Simulation summary

Crystal  Space group  System  Theory  Remark  Result
MgZr₃  No. 187  -  PET-OMat-S (machine-learned potential)  -  compression modulus 70 GPa
ordered Rb₀.₅Cs₀.₂₅K₀.₂₅AgS  No. 12  +2% biaxial strain in the (100) plane  r2SCAN meta-GGA  without LO-TO splitting  ω_max(Γ) 248 cm^-1
ordered Cd₀.₅Zn₀.₅Te  No. 25  -  r2SCAN meta-GGA  without LO-TO splitting  ω_max(Γ) 188 cm^-1
BaLaNi₂Bi₂  No. 164  -  HISS  -  lowest zone-center optical phonon frequency (negative if imaginary) 56.04 cm^-1
RbHS  No. 11  -1.5% biaxial strain in the (010) plane  r2SCAN meta-GGA  without LO-TO splitting  ω_max(Γ) 2659 cm^-1
HfSi3O8  C2/m  -  DFT-LDA  -  calculated E_g 3.27 eV
Mg₂ZnO₃  No. 129  -  RPA@r2SCAN  -  formation energy per atom -2.59 eV/atom
Sc₂O₂Se  No. 164  -  DFT (PBEsol)  -  electron effective mass 0.74 m_0
HfSe₃  No. 11  -  r2SCAN+D3(BJ)  -  atomic volume 23.6 Å³/atom
AgCuAl₂O₄  No. 187  +1% biaxial strain in the (0001) plane  PET-OMAD-S (machine-learned potential)  -  average κ_L at 300 K 28.36 W m-1 K-1; lattice thermal conductivity perpendicular to the c axis at 300 K 31.93 W m-1 K-1; κ_ph ∥ c at 300 K 21.22 W m-1 K-1; Tr(κ_L)/3 at 300 K with zero isotopic mass variance 28.58 W m-1 K-1
PdCuAsS  P4/nmm  -  DFT (PBEsol)  without LO-TO splitting  ω_max(Γ) 350 cm^-1
ScSbO₄  No. 65  -  DFT (PBEsol)  -  long-wavelength index of refraction (isotropic average) 2.134